Simulation summary

We ran r²SCAN on Fe2Rh3Si (Cmmm) and found that its density of states at the Fermi level is 0.48 per eV per atom.
We ran r2SCAN+rVV10 on Sr$_{2}$ZnAs (Amm2) and found that its density of states at the Fermi level is 0.31 per eV per atom.
When TmCoGa5 (P4/mmm) is calculated with r²SCAN, the density of states at the Fermi level is 0.25 per eV per atom.
We ran r²SCAN on Fe$_{2}$Rh$_{5}$Pd (I4/mmm) and found that its density of states at the Fermi level is 0.73 per eV per atom.
We ran r²SCAN on Ir2Ga5 (C2/c) and found that its density of states at the Fermi level is 0.15 per eV per atom.
When La$_{3}$Fe$_{4}$Al$_{2}$ (C2/m) is calculated with r²SCAN, the density of states at the Fermi level is 0.68 per eV per atom.
When FeCoPd$_{3}$ (P2$_{1}$/m) is calculated with r²SCAN, the density of states at the Fermi level is 0.60 per eV per atom.
We ran r²SCAN on ScWTcOs (F$\bar{4}$3m) and found that its density of states at the Fermi level is 0.18 per eV per atom.